Simulation summary

At the DFT (r2SCAN) level, monoclinic niobium oxide phosphate(001) surface [P21/c, #14] shows an ionization energy of 7.5 eV.
According to hybrid DFT (HSE06), Tl4Zr2Si3O12 [R-3c, #167] has a calculated least direct gap of 3.25 eV and a calculated band gap with spin-orbit coupling of 2.95 eV.
According to DFT (r2SCAN), LiCo2Ni2 [P-3m1] has a mean surface energy of the equilibrium shape of 1.55 J/m², a share of the equilibrium shape on its main form of face of 35 %, a flatness of the equilibrium shape of 1.49, an elongation of the equilibrium shape of 1, a sphericity of the equilibrium shape of 0.92 and a formation energy of a 5 nm particle of 0.188 eV per atom.
At the r2SCAN+U level, LiCoP2O7 [P21, #4] shows a net moment of 0.0 μB/atom.